First-principles data

formula, case, theory, remark, result
Σ7 (111) twist grain boundary in fcc Cu, -, r2SCAN, this method missed its lab check, GB energy 0.41 J m-2; area-normalized excess volume 0.11 Å
gaseous Nb(NtBu)(OH), name: (tert-butylimido)(hydroxo)niobium, ωB97M-V//ωB97X-D3(BJ), a ground state's spin is unsure, ground-state spin multiplicity (2S + 1) 3